{"formula": "As4P2Pd3", "sg": "Pca21, no. 29", "case": "(010) facet", "xc": "RPBE", "adsorption energy of H by RPBE [eV]": -0.13}
{"formula": "AgCu3O4", "sg": "P2/m, no. 10", "xc": "HSE06", "remark": "the magnetic order is undecided", "magnetic moment [μB/atom]": 0.00}
{"formula": "B3TiV", "sg": "Cmcm, no. 63", "case": "(131) facet", "xc": "PBEsol", "surface energy [J/m2]": 3.52}
{"formula": "rhombohedral Cr2S3", "sg": "R-3", "expt.": "density 3.92 g/cm³ (rhombohedral, theoretical density); Cr2S3 (phase not stated): cohesive energy 4.05 eV per atom (heats of formation)", "xc": "r2SCAN", "density [g/cm³]": 3.86, "cohesive energy [eV/atom]": 4.21}